Calculated properties

compound; symmetry; system; method; result
chromium vanadium sulfide CrV2S6; P2/c; at a temperature of 300 K; r2SCAN+rVV10; "size of cubic forces relative to harmonic forces in per cent for classical thermal motion 17; percentage contribution of four-phonon processes to the scattering of heat-carrying phonons 6; percentage contribution of tunneling to thermal conductivity 4"
La3TaO7; P-1; -; r²SCAN; cohesive energy including spin-orbit coupling 7.18 eV per atom
C14 LuMg2; -; -; r²SCAN; ρ(300 K) 25.0 μΩ-cm
scandium tin fluoride ScSnF7; P21/c; -; r²SCAN; "square root of the a-axis mean-square displacement of F at 298 K 0.115 angstrom; rms vibrational amplitude of F in the b direction at 298 K 0.117 angstrom; root mean square atomic displacement (F, ∥ c, 298 K) 0.112 angstrom"
Ge(SeO3)2; Pa-3; -; r²SCAN; "largest phonon frequency in the Brillouin zone 873 cm^-1; arithmetic mean of the phonon frequencies 402 cm^-1; Debye temperature θD from the average phonon frequency 771 K; largest frequency gap in the phonon band structure 95 cm^-1; zero-point energy (ZPE) 74.7 meV atom⁻¹; specific heat capacity at constant volume cV (T = 298 K) 0.495 J/(g K)"
rhodium(III) oxide hydroxide; Pmn21; at a temperature of 600 K; r²SCAN; "50% thermal conductivity accumulation frequency at 100 nm grain size 156 cm^-1; 90% thermal conductivity accumulation frequency at 100 nm grain size 255 cm^-1"
Sr4SbPO; I4mm; -; HSE06 + spin-orbit coupling; "intrinsic Saa(900 K) -280 uV/K; c-axis Seebeck coefficient αc (undoped, T = 900 K) -901 uV/K"
AuGe2S2; C2/m; -; HSE06 + spin-orbit coupling; "intrinsic thermopower at room temperature with a scattering rate proportional to the density of states -17 uV/K; intrinsic thermopower at 600 K with a scattering rate proportional to the density of states -47 uV/K; intrinsic thermopower at 900 K with a scattering rate proportional to the density of states -58 uV/K"